{"compound": "cubic ZnSe", "system": "point defect Ga_Zn, charge +1, defect conc. 1E20 cm-3, w/o free-carrier scattering", "method": "PBEsol (partly with r²SCAN force constants) + T-matrix and Boltzmann transport", "remark": "the same calculation in r2SCAN missed its lab check on dopants that give free carriers; the defect's scattering is probably a little low", "lattice thermal conductivity at 200 K [W/(m K)]": 27.4, "lattice thermal conductivity at 400 K [W/(m K)]": 12.4, "lattice thermal conductivity at 600 K [W/(m K)]": 7.56}